Computed values

| Compound | Symmetry | System | experiment | Method | Remark | Result |
|---|---|---|---|---|---|---|
| Lu2Pd2In | P4/mbm | - | - | GGA-PBEsol | doubtful: the k-mesh, or the interpolation on it, may be too coarse | density of states within about 0.2 eV of the Fermi energy 0.564 states/eV per atom |
| CdNi2Br6 | C2/m, #12 | two-dimensional (2D) nanosheet, 1 layer | - | LDA | doubtful: it includes the strain energy of another functional's geometry | formation energy per atom -0.74 eV atom⁻¹ |
| beta-Si3N4 (0001) | - | 4.4 Å film | Si3N4 (amorphous): electron affinity 2 eV | PBE+D3(BJ) | - | EA 4.60 eV |
| B2 NiAl | Pm-3m, #221 | - | formation enthalpy -120 kJ/mol, or -0.61 eV/atom (B2) | GGA-PBEsol | - | formation energy per atom -0.68 eV atom⁻¹ |